crystal; space group; method; result
Ta3V3Rh2; R32, no. 155; r2SCAN; "unscreened plasma energy of the conduction electrons 3.54 eV; lowest plasmon frequency 10.80 eV; −Re(ε)/Im(ε) at a wavelength of 633 nm 0.19; solar energy absorption of an opaque layer 33 %; visible light transmittance of a 10 nm film 11 %; spectral width of the indefinite-permittivity range 0.00 eV"
Ca4Te2SeS; P2/m, no. 10; HSE06; computed band-gap energy 2.21 eV
C4H6NO5Rh; P2_1/c, no. 14; r2SCAN+rVV10; energy offset between the first and second valence bands 0.00 eV
NH4AlBP2O8(OH); P2_1/c, no. 14; r2SCAN shifted to the HSE06 gap; "direct-transition absorption onset at α = 1 × 10⁴ cm⁻¹ 8.43 eV; computed absorption onset relative to the band gap 1.13 eV; direct-transition absorption onset at α = 10 × 10⁴ cm⁻¹ 9.21 eV; α_direct at λ = 589 nm 0.00 per μm; limiting efficiency of a 0.5-micrometre-thick solar cell based on the direct absorption spectrum 0.0 %"